compound  space group  system  theory  remark  result
gaseous ZnH(CF3)  -  name: hydrido(trifluoromethyl)zinc  binary-encounter-Bethe (BEB) theory on G0W0 levels//ωB97X-D3(BJ)  this method missed its lab check  maximum total electron ionization cross section σ_max 8.45 Å²
the aqueous oxidation of the Si-Si bond of SiH3-SiH3 (a cluster model of silicon) by H2O2 with HCl  -  3 further explicit waters, etchant at 1 mol/L, its parts already together, multistep oxidation  ωB97M-V/SMD//B3LYP-D4  this method missed its lab check; the change with temperature is unreliable; the vibrations don't confirm a saddle  maximum Gibbs energy rise from the reactants or any minimum to a later transition state at 80 °C 143.0 kJ/mol; base-10 logarithm of the per-bond Eyring rate in s⁻¹ at 80 °C and a pre-associated etchant concentration of 1 mol L⁻¹ -8.3
non-crystalline In-Zn oxide of metal composition In:Zn = 1:1  -  O atom (bonded to 3 In; 3.56 Å from the defect) at an O vacancy (charge 0; the missing O was bonded to 3 In and 1 Zn; nearest metals Zn at 1.6 Å, In at 2.0 Å, In at 2.0 Å, In at 2.9 Å and In at 3.1 Å)  DFT (r2SCAN)  not checked against measurements; a learned potential made the glass; with the core hole its sign may differ  initial-state O 1s core-level binding energy shift relative to the O average in the defect-free film -0.12 eV; initial-state oxygen 1s core-electron binding energy minus that of the same atom without the defect 0.00 eV
cubic titanium nitride (TiN)  Fm3̄m  self-supporting film (orientation (100), thickness 1.06 nm), slab of 5 atomic layers, ordered H adlayer (5.6 atoms/nm²) on the top surface  DFT (r2SCAN)  the adsorbed layer is unstable against desorbing as molecules  z(H) − z(highest film atom) 1.72 Å; smallest H adatom–Ti nearest-neighbour separation 1.72 Å